Computed values

When AgCuAsO4 [I-4] (+4.5% [100]/[001] shear strain) is calculated with r²SCAN, the average nearest-neighbor distance is 1.828 Å and the d_max from O to its first coordination shell is 1.701 Å. We ran r²SCAN on ordered Mg0.25Zn0.75O [P-43m] (-4.5% axial strain along [001] at fixed cross-section) and found that its average nearest-neighbor distance is 1.937 Å, its min. O–1NN distance is 1.929 Å and its d_max from O to its first coordination shell is 1.951 Å. We ran r²SCAN on RbCaAt3 [P6_3/mmc] (fixed CsCaAt3 cell) and found that its average nearest-neighbor distance is 3.447 Å and its average Rb-site bond length (12 nearest neighbors) is 4.463 Å. When SrPdRhGe2 [I-4m2] (on the lattice of CaPdRhGe2) is calculated with r²SCAN, the average nearest-neighbor distance is 2.614 Å and the average Sr-site bond length (16 nearest neighbors) is 3.283 Å. When NaSrAs [F-43m] (fixed NaSrP cell) is calculated with r²SCAN, the average nearest-neighbor distance is 3.046 Å and the average As-site bond length (8 nearest neighbors) is 3.046 Å. When AlB2-type YSi2 (+1.2% [0001]/[1-100] shear strain) is calculated with r²SCAN, the average nearest-neighbor distance is 2.593 Å, the min. Y–1NN distance is 3.067 Å and the d_max from Y to its first coordination shell is 3.103 Å. When SrSe [R3m] (fixed SrS cell) is calculated with HSE06, the average nearest-neighbor distance is 3.013 Å and the average Se-site bond length (6 nearest neighbors) is 3.029 Å. When Y2RuNiZn [Imm2] (+2% biaxial strain parallel to (001), zero out-of-plane strain) is calculated with r²SCAN, the average nearest-neighbor distance is 2.650 Å, the min. Zn–1NN distance is 2.586 Å and the d_max from Zn to its first coordination shell is 2.663 Å. When TaNbMo8 [Cmmm] (+2% biaxial strain in the (001) plane, other dimensions held) is calculated with r²SCAN, the average nearest-neighbor distance is 2.746 Å, the min. Nb–1NN distance is 2.811 Å and the d_max from Nb to its first coordination shell is 2.846 Å. When Cd3GeI8 [R-3m] (+1% biaxial strain parallel to (0001), zero out-of-plane strain) is calculated with r²SCAN+rVV10, the average nearest-neighbor distance is 3.006 Å, the min. Cd–1NN distance is 2.999 Å and the d_max from Cd to its first coordination shell is 3.009 Å. When LaPdSb [F-43m] (on the lattice of ErPdSb) is calculated with PBEsol, the average nearest-neighbor distance is 2.820 Å and the average La-site bond length (4 nearest neighbors) is 2.820 Å. We ran r²SCAN on MgCdTe2 [P-4m2] (+3% biaxial strain in the (001) plane, other dimensions held) and found that its average nearest-neighbor distance is 2.865 Å, its min. Cd–1NN distance is 2.897 Å and its d_max from Cd to its first coordination shell is 2.897 Å.